Computed values

## the gas-phase dissociation RhOF⁺ → RhO⁺ + F
ωB97M-V//ωB97X-D3(BJ) results
remark: not checked against measurements
ΔE_diss(0 K): 2.40 eV

## the gas-phase dissociation Bi(vinyl)3⁺ → Bi(vinyl)2 + C2H3⁺
ωB97M-V//ωB97X-D3(BJ) results
remark: not checked against measurements
ΔE_diss(0 K): 2.89 eV

## removal of one neutral bromine atom from NFBr⁺ in vacuum to leave NF⁺
ωB97M-V//ωB97X-D3(BJ) results
remark: not checked against measurements
ΔE_diss(0 K): 3.22 eV

## gas-phase dissociation MoCl(OEt)⁺ → Mo(OEt)⁺ + Cl
ωB97M-V//ωB97X-D3(BJ) results
remark: not checked against measurements
ΔE_diss(0 K): 4.04 eV

## the gas-phase dissociation C2HF⁺ → C2F + H⁺, parent molecule: fluoroacetylene
ωB97M-V//ωB97X-D3(BJ) results
remark: not checked against measurements
ΔE_diss(0 K): 8.12 eV

## dissociation of gas-phase Cu(NH2)⁻ into Cu and NH2⁻
ωB97M-V//ωB97X-D3(BJ) results
remark: not checked against measurements
ΔE_diss(0 K): 2.53 eV

## gas-phase dissociation InH3(OMe2)⁺ (rearranged) → InH3⁺ (as loosely held pieces) + Me2O
ωB97M-V//ωB97X-D3(BJ) results
remark: not checked against measurements; DFT may falsely share the charge between the ion's pieces
ΔE_diss(0 K): 1.65 eV

## gas-phase dissociation MoOCl(NMe2)⁻ → MoCl(NMe2)⁻ + O
ωB97M-V//ωB97X-D3(BJ) results
remark: not checked against measurements; a ground state's spin is unsure
ΔE_diss(0 K): 6.82 eV